Computed values

Within HSE, Ir₄Ag₂Rh in Cmcm is found to have a near-Fermi-level density of states (DOS, window half-width ≈ 0.4 eV) of 0.752 states/eV per atom.
Within BEEF-vdW, the (001) SiGe surface in Fmmm (14.6-Å-thick slab passivated with hydrogen) is found to have an E_vac − E_CBM of 4.0 eV.
Tl₂MnCl₂Br₄ in I4/mmm was studied in HSE, where its unit-cell parameter a equals 7.343 Å, its c lattice constant equals 10.05 Å, its mass per unit volume equals 5.232 g/cc, its average nearest-neighbor distance ⟨dNN⟩ equals 2.651 Å and its shortest interatomic distance equals 2.260 Å.
Within HSE12+SOC, the (110) IrRhGe₄ surface in I4₁/amd (8.3-Å-thick slab) is found to have a work function Φ of 4.7 eV.